Calculated properties

wurtzite aluminum nitride, O–Ga defect pair (O_N–Ga_Al), Q = 0, S = 1/2, point group ~Cs by hybrid DFT (HSE06) (remark: this charge is never the stable one) => combined contribution of all aluminum atoms to the net spin magnetisation 0.15 electrons, combined contribution of all gallium atoms to the net spin magnetisation 0.39 electrons, combined contribution of all nitrogen atoms to the net spin magnetisation 0.30 electrons, combined contribution of all oxygen atoms to the net spin magnetisation 0.15 electrons
θ-alumina, Si–Ga defect pair (Si_Al–Ga_Al), 0 charge state, spin-1/2, at Al sites with 4 and 4 O neighbors at average distances of 1.77 and 1.77 Å respectively, near-C1 symmetry by DD-PBE0 on HSE06 geometries (remark: this charge is never the stable one) => combined contribution of all aluminum atoms to the net spin magnetisation 0.04 electrons, combined contribution of all gallium atoms to the net spin magnetisation 0.24 electrons, combined contribution of all oxygen atoms to the net spin magnetisation 0.45 electrons, combined contribution of all silicon atoms to the net spin magnetisation 0.26 electrons